Simulation summary

| Crystal | Case | Functional | Remark | Energy of the segregated solute minus that of the solute on a substitutional site in bulk IrAl [eV] |
|---|---|---|---|---|
| Si substituting for Al at the metastable form of the coincidence interface of IrAl(110) with O-terminated α-quartz SiO2(0001) | substituting at the Al site of greatest compression, areal density one solute per 1.27 nm², 10:6 cell matching, rotation angle 0°, SiO2 in-plane strains of 1.4% and -0.6% | r²SCAN | not checked against measurements; an idealized interface, with no sites tried inside the SiO2; the partner has distorted; the clean interface may be only metastable; the host has moments that may be an artifact | -0.83 |
| P-for-Al substitution at the Σ5 (310)[001] symmetric tilt grain boundary in IrAl of CsCl type | solute on the Al site 0.2 Å away from the interface plane, boundary area of 0.85 nm² per solute atom | r²SCAN | not checked against measurements; the solute relaxes over 1 Å off that site | -2.26 |